Within BEEF-vdW, PbSnSe2 (lead tin selenide) (#123) (-1.6% biaxial strain in the (001) plane) is found to have an elastic strain energy of 6.039 meV/atom and an average in-plane normal stress (+ tensile, − compressive) of -2.090 GPa.

LaAuSe2 (Pnnm) (-4.5% biaxial strain in the (010) plane) was studied in r2SCAN, where its elastic strain energy equals 13.08 meV/atom and its average in-plane normal stress (+ tensile, − compressive) equals -1.681 GPa.

Within GFN1-xTB (tight binding), GaO (Immm) (+1.5% biaxial strain in the (001) plane) (remark: doubtful: it relaxed to a cell whose proportions differ from the given one's by over 8%) is found to have an elastic strain energy of 3.211 meV/atom and an average in-plane normal stress (+ tensile, − compressive) of 2.329 GPa.

Within SevenNet-l3i5 (machine-learned potential), BaPdGe3 (barium palladium germanide) (#107) (-3% uniaxial strain along [110]) is found to have an elastic strain energy of 2.804 meV/atom and a uniaxial tensile stress (negative in compression) of -1.359 GPa.

Within SevenNet-0 (machine-learned potential), Ba2V3O9 (barium vanadium oxide) (#4) (+1% biaxial strain in the (001) plane) is found to have an elastic strain energy of 0.835 meV/atom and an average in-plane normal stress (+ tensile, − compressive) of 0.822 GPa.

Ag2ZnSnS4 (AZTS) (#7) (+0.75% biaxial strain in the (001) plane) was studied in N12, where its elastic strain energy equals 0.538 meV/atom and its average in-plane normal stress (+ tensile, − compressive) equals 0.667 GPa.

TiSiO4 (titanium orthosilicate) (#82) (+3% biaxial strain in the (001) plane, other dimensions held) was studied in r2SCAN, where its elastic strain energy equals 26.62 meV/atom and its average in-plane normal stress (+ tensile, − compressive) equals 6.790 GPa.

the W-Au-Pd compound W2AuPd3 (#25) (+0.8% uniaxial strain along [001]) was studied in CHGNet 0.3.0 (machine-learned potential), where its elastic strain energy equals 0.220 meV/atom and its uniaxial tensile stress (negative in compression) equals 0.558 GPa.

CsAuF6 (cesium hexafluoroaurate(V)) (#148) (-1% biaxial strain in the (10-10) plane) was studied in SevenNet-l3i5 (machine-learned potential), where its elastic strain energy equals 0.306 meV/atom and its average in-plane normal stress (+ tensile, − compressive) equals -0.250 GPa.

VCoGe (vanadium cobalt germanide) (#194) (-2.4% biaxial strain in the (0001) plane, other dimensions held) was studied in vdW-DF3-opt1, where its elastic strain energy equals 25.42 meV/atom and its average in-plane normal stress (+ tensile, − compressive) equals -14.84 GPa.

Within LDA, Ag2CdGeTe2Se2 (C2) (+1.5% biaxial strain in the (100) plane, other dimensions held) is found to have an elastic strain energy of 3.505 meV/atom and an average in-plane normal stress (+ tensile, − compressive) of 1.353 GPa.

Within MACE-MPA-0 (machine-learned potential), Na2Pd3O4 (sodium palladium oxide) (#71) (-1% uniaxial strain along [001]) is found to have an elastic strain energy of 0.557 meV/atom and a uniaxial tensile stress (negative in compression) of -1.429 GPa.

8H-carborundum (-3% uniaxial strain along [1-100]) was studied in Tersoff (force field), where its elastic strain energy equals 13.30 meV/atom and its uniaxial tensile stress (negative in compression) equals -13.67 GPa.

Mg4STe3 (Cm) (+1% biaxial strain in the (001) plane) was studied in rMS-RPBEl, where its elastic strain energy equals 0.957 meV/atom and its average in-plane normal stress (+ tensile, − compressive) equals 0.495 GPa.

MgIn2Se4 (magnesium indium selenide) (#121) (-0.8% biaxial strain in the (110) plane) was studied in PET-MAD-S 1.6 (machine-learned potential), where its elastic strain energy equals 0.860 meV/atom and its average in-plane normal stress (+ tensile, − compressive) equals -0.598 GPa.

Within revTPSS, GeSiSn2 (#115) (-0.5% biaxial strain in the (001) plane) is found to have an elastic strain energy of 0.393 meV/atom and an average in-plane normal stress (+ tensile, − compressive) of -0.468 GPa.